Computed values

Task: estimate the r2SCAN+rVV10//rev-vdW-DF2 result for the reaction RuCp(CO)* → Ru(Cp)* + CO* on Ru(10-11) (remark: this method puts whole depositions too far uphill).
Answer: ΔE$_{rxn}$ (species adsorbed separately) 0.05 eV